Simulation summary

amorphous In-Ga-Zn oxide (In:Ga:Zn = 3:1:1), O atom (neighbours In at 2.01 Å (which has 5 O), In at 2.07 Å (5 O), In at 2.08 Å (6 O); 2.83 Å from the defect) at an O vacancy (charge 0; the missing O was bonded to 3 In; nearest metals In at 1.7 Å, In at 1.8 Å, In at 2.2 Å, In at 3.2 Å and Ga at 3.6 Å); LAK with a full core hole on r2SCAN geometries (remark: such values missed their lab check; a learned potential made the glass); defect-induced shift of the same atom's O K-edge onset: -0.37 eV; O K-edge NEXAFS centroid shift referenced to the same atom without the defect: 0.05 eV
amorphous oxide of In and Zn in the atomic ratio 1:3, O atom (of a hydroxyl; neighbours Zn at 1.99 Å (which has 4 O), Zn at 2.01 Å (4 O), Zn at 2.02 Å (4 O); H at 0.995 Å; 1.0 Å from the defect) at interstitial H (charge +1; as a hydroxyl; nearest metals Zn at 2.5 Å, Zn at 2.5 Å, Zn at 2.5 Å, Zn at 2.6 Å and Zn at 2.7 Å); LAK with a full core hole on r2SCAN geometries (remark: such values missed their lab check; a learned potential made the glass); defect-induced shift of the same atom's O K-edge onset: 2.06 eV; O K-edge NEXAFS centroid shift referenced to the same atom without the defect: 1.27 eV
amorphous mixed oxide of indium, gallium and zinc in the atomic proportions 1:3:2, O atom (of a hydroxyl; neighbours Zn at 1.94 Å (which has 4 O), Zn at 1.98 Å (4 O), Zn at 2.16 Å (4 O); H at 0.998 Å; 1.0 Å from the defect) at interstitial H (charge +1; as a hydroxyl; nearest metals Zn at 2.2 Å, Zn at 2.4 Å, Ga at 2.4 Å, Zn at 2.5 Å and Zn at 2.5 Å); LAK with a full core hole on r2SCAN geometries (remark: such values missed their lab check; a learned potential made the glass); defect-induced shift of the same atom's O K-edge onset: 1.58 eV; O K-edge NEXAFS centroid shift referenced to the same atom without the defect: 0.86 eV
amorphous In$_{2}$O$_{3}$ (a-In$_{2}$O$_{3}$), O atom (of a hydroxyl; neighbours In at 2.16 Å (which has 5 O), In at 2.33 Å (5 O), In at 2.34 Å (6 O); H at 0.967 Å; 0.97 Å from the defect) at interstitial H (charge +1; as a hydroxyl; nearest metals In at 2.7 Å, In at 2.7 Å, In at 2.7 Å, In at 2.8 Å and In at 2.9 Å); r2SCAN with half a core hole (remark: such values missed their lab check; a learned potential made the glass); defect-induced shift of the same atom's O K-edge onset: 2.64 eV; O K-edge NEXAFS centroid shift referenced to the same atom without the defect: 1.42 eV
amorphous InGaZnO$_{4}$ (a-InGaZnO$_{4}$), O atom (neighbours Ga at 1.84 Å (which has 4 O), Zn at 1.93 Å (4 O), Zn at 2.05 Å (4 O); 2.95 Å from the defect) at an O vacancy (charge 0; the missing O was bonded to 1 Ga and 3 Zn; nearest metals Zn at 1.7 Å, Zn at 1.8 Å, Ga at 1.8 Å, Zn at 2.6 Å and In at 3.4 Å); r2SCAN with half a core hole (remark: such values missed their lab check; a learned potential made the glass); defect-induced shift of the same atom's O K-edge onset: -0.25 eV; O K-edge NEXAFS centroid shift referenced to the same atom without the defect: 0.00 eV
amorphous mixed oxide of indium, gallium and zinc in the atomic proportions 4:1:1, O atom (of a hydroxyl; neighbours In at 2.13 Å (which has 5 O), In at 2.25 Å (6 O), In at 2.53 Å (6 O); H at 0.978 Å; 0.98 Å from the defect) at interstitial H (charge +1; as a hydroxyl; nearest metals In at 2.4 Å, In at 2.6 Å, In at 2.7 Å, Zn at 2.7 Å and In at 3.1 Å); r2SCAN with half a core hole (remark: such values missed their lab check; a learned potential made the glass); defect-induced shift of the same atom's O K-edge onset: 2.33 eV; O K-edge NEXAFS centroid shift referenced to the same atom without the defect: 1.50 eV
amorphous In-Zn oxide (In:Zn = 1:1), O atom (neighbours Zn at 1.94 Å (which has 3 O), Zn at 2.03 Å (4 O), Zn at 2.04 Å (4 O), In at 2.10 Å (5 O); 1.7 Å from the defect) at an O vacancy (charge +2; the missing O was bonded to 1 In and 3 Zn; nearest metals Zn at 2.0 Å, Zn at 2.2 Å, Zn at 2.5 Å, In at 2.6 Å and Zn at 3.4 Å); r2SCAN with half a core hole (remark: such values missed their lab check; a learned potential made the glass); defect-induced shift of the same atom's O K-edge onset: 0.38 eV; O K-edge NEXAFS centroid shift referenced to the same atom without the defect: 0.01 eV
amorphous mixed oxide of indium, gallium and zinc in the atomic proportions 2:1:2, O atom (of a hydroxyl; neighbours Ga at 2.04 Å (which has 5 O), Ga at 2.07 Å (5 O), Zn at 2.13 Å (5 O); H at 0.974 Å; 0.97 Å from the defect) at interstitial H (charge +1; as a hydroxyl; nearest metals Ga at 2.3 Å, Zn at 2.4 Å, Ga at 2.5 Å, Ga at 2.9 Å and In at 3.3 Å); LAK with a full core hole on r2SCAN geometries (remark: such values missed their lab check; a learned potential made the glass; includes a lasting rearrangement of the glass); defect-induced shift of the same atom's O K-edge onset: 1.87 eV; O K-edge NEXAFS centroid shift referenced to the same atom without the defect: 1.15 eV